Simulation summary

DFT (PBEsol) predicts that the (100) face of HfWS4 (space group P2_1) (11.3 Å film) has a γ_surf of 0.65 J m⁻². HSE06 hybrid DFT gives the (11-20) face of beta-polonium (11.9 Å film) (remark: doubtful: it includes the strain energy of another functional's geometry) a γ_surf of 0.37 J m⁻². MS-PBEl predicts that the (101) face of MgTa4Rh5 (space group P4/mmm) (11.4 Å film) (remark: doubtful: it includes the strain energy of another functional's geometry) has a γ_surf of 2.49 J m⁻². DFT (PBEsol) gives the (110) face of Ta2RuNiSn2 (space group I-42d) (4.3 Å film) a γ_surf of 2.02 J m⁻². BEEF-vdW gives the (110) face of ordered Mg0.8Zn0.2In (space group P4/mmm) (4.5 Å film) (remark: doubtful: it includes the strain energy of another functional's geometry) a γ_surf of 0.56 J m⁻². r2SCAN meta-GGA predicts that the (010) surface of W2RuSe4 (space group P-1) (13.2 Å film) has a γ_surf of 0.34 J m⁻². HSE06 hybrid DFT gives the (111) surface of Fe (space group Fm-3m) (9.8 Å film) (remark: doubtful: it includes the strain energy of another functional's geometry) a γ_surf of 2.05 J m⁻². Experiment gives Fe (δ, Im-3m) a mean surface energy of 2.22 J/m² (high temperature, near melting point). DFT (PBEsol) predicts that the (101) surface of La3V2N6 (space group I4/mmm) (11.4 Å film) has a γ_surf of 1.32 J m⁻². rMS-RPBEl gives the (100) face of K4H3F (space group I4/mmm) (13.7 Å film) (remark: doubtful: it includes the strain energy of another functional's geometry) a γ_surf of 0.07 J m⁻². PET-OMat-S (machine-learned potential) predicts that the (10-11) face of W4Ni9 (space group R-3m) (11.8 Å film) has a γ_surf of 2.59 J m⁻². DFT-LDA gives the (100) surface of Pd2Au3Sn2 (space group C2/m) (9.2 Å film) (remark: doubtful: it includes the strain energy of another functional's geometry) a γ_surf of 1.39 J m⁻². HSE06 hybrid DFT predicts that the (100) face of Sr2ZnSb2 (space group Cmc2_1) (9.2 Å film) has a γ_surf of 0.71 J m⁻². r2SCAN+SOC predicts that the (0001) surface of Ir (space group P63/mmc) (11.1 Å film) has a γ_surf of 2.49 J m⁻². HSE06 hybrid DFT gives the (001) surface of WCr (space group Imma) (4.3 Å film) (remark: doubtful: it includes the strain energy of another functional's geometry) a γ_surf of 3.52 J m⁻². DFT-LDA predicts that the (001) surface of RhSbS (space group P213) (12.0 Å film) (remark: doubtful: it includes the strain energy of another functional's geometry) has a γ_surf of 1.28 J m⁻². WC predicts that the (10-10) surface of AlGeO3 (space group P-31m) (12.6 Å film) (remark: doubtful: it includes the strain energy of another functional's geometry) has a γ_surf of 1.36 J m⁻².